crystal  system  functional  remark  core-level O 1s binding-energy shift (relative to its element's mean in the defect-free film) [eV]
InGaZnO4 with an amorphous structure  O atom (neighbours Ga at 1.91 Å (which has 4 O), Ga at 1.94 Å (4 O), In at 2.20 Å (5 O), Zn at 2.24 Å (4 O); 3.59 Å from the defect) at an O vacancy (charge 0; the missing O was bonded to 1 In, 1 Ga and 2 Zn; nearest metals Ga at 1.7 Å, Zn at 1.8 Å, Zn at 2.3 Å, In at 2.4 Å and Zn at 3.2 Å)  HSE06 ΔSCF on r²SCAN geometries  not checked against measurements; a learned potential made the glass  0.92